DFT results

PET-OMAD-S (machine-learned potential) predicts that MgYRh4 (F-43m) (remark: without LO-TO splitting) has a top optical phonon of 296 cm⁻¹.
PET-MAD-S 1.6 (machine-learned potential) gives Al2GeS (I-42d, tetragonal) (remark: without LO-TO splitting) a top optical phonon of 403 cm⁻¹.
r²SCAN gives La3Ga2 (I4/mmm) (-3% biaxial strain in the (001) plane) (remark: without LO-TO splitting) a top optical phonon of 133 cm⁻¹.
HSE06 predicts that K2SnCl2I4 (C2/m) (remark: without LO-TO splitting) has a top optical phonon of 273 cm⁻¹.
r²SCAN predicts that BaCoPtP2 (I-4m2, tetragonal) (on the lattice of BaCoNiP2) (remark: without LO-TO splitting) has a top optical phonon of 393 cm⁻¹.
LDA gives Pb3C2Ge (Imm2, orthorhombic) (remark: without LO-TO splitting) a top optical phonon of 517 cm⁻¹.
r²SCAN predicts that Sr2ZnO2Br2 (C2/m) (-1% biaxial strain in the (100) plane) (remark: without LO-TO splitting) has a top optical phonon of 692 cm⁻¹.
PET-OMat-S (machine-learned potential) predicts that Cs2VI3F (Immm, orthorhombic) (remark: without LO-TO splitting) has a top optical phonon of 268 cm⁻¹.
r²SCAN gives FrRb3I4 (Cmmm, orthorhombic) (on the lattice of FrK3I4) (remark: without LO-TO splitting) a top optical phonon of 96 cm⁻¹.
HSE06 gives CsKTe (P42/mmc, tetragonal) (remark: without LO-TO splitting) a top optical phonon of 106 cm⁻¹.
MACE-MPA-0 (machine-learned potential) predicts that In2ZnGeN4 (Pm, monoclinic) (remark: without LO-TO splitting) has a top optical phonon of 650 cm⁻¹.
PBEsol gives In3AlSbP3 (Pmm2) (remark: without LO-TO splitting) a top optical phonon of 391 cm⁻¹.
SevenNet-0 (machine-learned potential) predicts that Ag2ZnTiS4 (I-4) (remark: without LO-TO splitting) has a top optical phonon of 375 cm⁻¹.
HSE06 predicts that ordered In0.5Al0.5Au (P4/mmm, tetragonal) (remark: without LO-TO splitting) has a top optical phonon of 239 cm⁻¹.
r²SCAN gives Mg2ZnPb3Se3Te3 (P31m, trigonal) (remark: without LO-TO splitting) a top optical phonon of 242 cm⁻¹.
r²SCAN gives CuCd2InSe4 (Cm) (+1% biaxial strain in the (010) plane) (remark: without LO-TO splitting) a top optical phonon of 202 cm⁻¹.